Computed values

| Compound | Space group | experimental value | Functional | Remark | Result |
|---|---|---|---|---|---|
| ordered Si0.5Ge0.5 | C2/m, No. 12 | - | PBEsol | - | shear modulus (VRH average) 56.49 GPa; modulus of elasticity (Hill average) 137.6 GPa; Hill-averaged Poisson ratio 0.217; empirical Vickers hardness estimate 8.531 GPa; longitudinal wave velocity of the polycrystalline aggregate 6.310 km/s |
| InNi2Ti2P | R3m, No. 160 | - | PBE | - | shear modulus (VRH average) 64.93 GPa; modulus of elasticity (Hill average) 167.7 GPa; elastic tensor component C11 218.2 GPa; elastic tensor component C12 94.01 GPa; elastic tensor component C13 88.36 GPa |
| 2H-WS2 | - | WS2 (P63/mmc): Young's modulus = 302.4 GPa (monolayer) | rev-vdW-DF2 | - | shear modulus (VRH average) 43.50 GPa; modulus of elasticity (Hill average) 105.0 GPa; elastic tensor component C11 243.6 GPa; elastic tensor component C12 53.85 GPa; elastic tensor component C13 10.77 GPa |
| Cd2SeTe | P-4m2 | - | Stillinger-Weber (force field) | - | shear modulus (VRH average) 24.35 GPa; modulus of elasticity (Hill average) 62.37 GPa; E − E(P3m1) -6.38 meV/atom; Hill-averaged Poisson ratio 0.281; longitudinal wave velocity of the polycrystalline aggregate 3.702 km/s; transverse elastic wave velocity in the polycrystal 2.044 km/s |
| NaCl-type BaS | - | - | PET-OMat-S (machine-learned potential) | - | shear modulus (VRH average) 24.15 GPa; modulus of elasticity (Hill average) 60.67 GPa; elastic tensor component C11 89.74 GPa; elastic tensor component C12 17.39 GPa; elastic tensor component C44 18.32 GPa; Hill-averaged Poisson ratio 0.256 |
| Mn2Co5Ni | P4/mmm | - | PET-OMat-S (machine-learned potential) | - | shear modulus (VRH average) 104.7 GPa; modulus of elasticity (Hill average) 240.9 GPa; elastic tensor component C11 302.2 GPa; elastic tensor component C12 6.73 GPa; elastic tensor component C13 66.69 GPa; elastic tensor component C33 165.8 GPa |
| FeMn2Te3 | R-3c, No. 167 | - | PET-OMat-S (machine-learned potential) | - | shear modulus (VRH average) 25.69 GPa; modulus of elasticity (Hill average) 61.27 GPa; elastic tensor component C11 69.76 GPa; elastic tensor component C12 25.04 GPa; elastic tensor component C13 15.26 GPa; elastic tensor component C33 53.21 GPa |
| Ba2MnCrO6 | P4/mmm | - | MACE-MPA-0 (machine-learned potential) | not the ground state | shear modulus (VRH average) 68.89 GPa; modulus of elasticity (Hill average) 170.6 GPa; elastic tensor component C11 209.2 GPa; elastic tensor component C12 83.07 GPa; elastic tensor component C13 73.54 GPa; elastic tensor component C33 128.6 GPa |
| Mg2HgSSe2 | Imm2, No. 44 | - | MACE-MPA-0 (machine-learned potential) | - | shear modulus (VRH average) 16.33 GPa; modulus of elasticity (Hill average) 43.76 GPa |
| BN | P-6m2, No. 187 | BN (cubic (c-BN), F-43m): shear modulus = 405 GPa; BN (hexagonal, P63/mmc): Young's modulus = 33.78 GPa (ceramic, 298 K, hot-pressed, perpendicular to pressing) | vdW-DF-C09 | - | shear modulus (VRH average) 106.9 GPa; modulus of elasticity (Hill average) 261.8 GPa; elastic tensor component C11 951.4 GPa; elastic tensor component C12 229.3 GPa; elastic tensor component C13 -0.31 GPa |
| ZnAuSc2Ge2 | Pmm2, No. 25 | - | MACE-MPA-0 (machine-learned potential) | - | shear modulus (VRH average) 41.64 GPa; modulus of elasticity (Hill average) 107.8 GPa; Hill-averaged Poisson ratio 0.294; longitudinal wave velocity of the polycrystalline aggregate 4.365 km/s; transverse elastic wave velocity in the polycrystal 2.358 km/s; ΘD (elastic) 296.9 K |
| TiSiO4 | P2, No. 3 | - | MACE-MPA-0 (machine-learned potential) | - | shear modulus (VRH average) 20.26 GPa; modulus of elasticity (Hill average) 45.51 GPa; Hill-averaged Poisson ratio 0.123; longitudinal wave velocity of the polycrystalline aggregate 4.432 km/s; transverse elastic wave velocity in the polycrystal 2.905 km/s; ΘD (elastic) 375.0 K |